Computed values

## gas-phase reaction ZrF4(OMe2) → ZrF4 + Me2O
a collision-limit estimate on r²SCAN-D4//PBE0-D3(BJ) results
remark: not checked against measurements
common logarithm of an upper bound on the high-pressure-limit rate constant in s⁻¹ at 200 °C: 8.5
common logarithm of an upper bound on the high-pressure-limit rate constant in s⁻¹ at 300 °C: 10.1
common logarithm of an upper bound on the high-pressure-limit rate constant in s⁻¹ at 400 °C: 11.1